Calculated properties

Formula & Space group & Case & Functional & Remark & Result & expt. \\
\hline
TaMo5 & Cmmm & at 10 GPa & PET-OMat-S (machine-learned potential) & without LO-TO splitting & highest zone-center phonon frequency 272 cm⁻¹ & - \\
CrMoNi$_8$ & P4/m & - & SevenNet-l3i5 (machine-learned potential) & - & transverse speed of sound in a polycrystal 2.826 km/s; elastic Debye temperature 422.0 K & - \\
Ca$_4$PBr$_5$ & C2/m & - & DFT (PBEsol) & - & elastic Debye temperature 215.1 K & - \\
Ca$_2$Ag$_2$Al & Immm & - & DFT (PBEsol) & - & lattice constant a 4.432 Å; lattice constant b 5.776 Å; lattice constant c 9.103 Å; density 4.602 g/cm³; mean distance to the nearest neighbour 2.853 Å & - \\
NiPtAg2O4 & P2/m & - & HSE06 hybrid DFT & - & shortest distance from Ni to its first shell of neighbours 1.891 Å; longest distance from Ni to its first shell of neighbours 1.891 Å & - \\
Cd$_2$ZnS$_3$ & Imm2 & - & PBEsol+D3(BJ) & - & calculated band gap 1.20 eV & - \\
CaC2-type BaO$_2$ & - & -4.5% biaxial strain in the (110) plane & GW (G0W0@HSE06) & - & calculated smallest direct gap 4.313 eV & - \\
GeZr$_2$C$_3$ & P3m1 & - & r2SCAN meta-GGA & doubtful & static dielectric constant 20.4 & - \\
Nb & Im-3m & +2% biaxial strain in the (001) plane, other dimensions held & HSE06 hybrid DFT & - & calculated band gap 0.00 eV & unstrained Nb (Im-3m): band gap 0 eV (a metal, no gap) \\
TiPtCu & P4/nmm & - & HSE06 hybrid DFT & - & density of states within about 0.2 eV of the Fermi level 0.269 states/eV per atom & - \\
V$_2$TaSn & Cmcm & -0.75% biaxial strain in the (001) plane & DFT (PBEsol) & - & volume 15.7 Å³ per atom & - \\
ZnSeF & C2 & - & r2SCAN meta-GGA & without LO-TO splitting & highest zone-center phonon frequency 502 cm⁻¹ & - \\
ZnSiPSb & I2$_1$2$_1$2$_1$ & - & PET-OMAD-S+D3(BJ) (machine-learned potential) & - & volume 21.8 Å³ per atom & - \\
BeCd$_3$Se$_2$Te$_2$ & Fmm2 & - & HSE06 hybrid DFT & - & mean electron effective mass 0.14 electron masses & - \\
Mg2SnGeO6 & R3 & - & DFT-LDA & doubtful: it includes the strain energy of another functional's geometry & energy of mixing from MgGeO3 and MgSnO3 in the R-3 structure 11.28 meV/atom & - \\
Y2GaAlN4 & I-4 & - & PET-OMat-S (machine-learned potential) & - & formation energy -1.15 eV per atom & - \\
LiNbO3-type ZnGeO$_3$ & - & +2% uniaxial strain along [11-20] & DFT-LDA & - & energy relative to the unstrained cell 3.730 meV/atom; uniaxial stress, positive in tension 6.415 GPa & - \\
Ti$_3$Ru & Cmcm & - & MACE-MPA-0 (machine-learned potential) & - & elastic Debye temperature 350.5 K & - \\
ScNaTe$_2$ & R3m & - & DFT (PBEsol) & - & mean electron effective mass 0.68 electron masses & - \\
Sc2Rh6B & Fm-3m & on the lattice of Ti2Rh6B & r2SCAN+D3(BJ) & - & density of states within about 0.2 eV of the Fermi level 0.534 states/eV per atom & - \\
Au3Sb & I4/mmm & - & r2SCAN+rVV10 & - & volume 19.1 Å³ per atom & - \\
Hf$_2$WCu & P4/mmm & on the lattice of Ti2WCu & HSE06 hybrid DFT & - & calculated band gap 0.00 eV & - \\
Mg2Zn4Se3S2Te & P1 & - & DFT-LDA & - & calculated band gap 1.90 eV & - \\
VPt$_2$S$_6$ & C2/m & - & r2SCAN meta-GGA & doubtful: it includes the strain energy of another functional's geometry & formation energy -0.60 eV per atom & - \\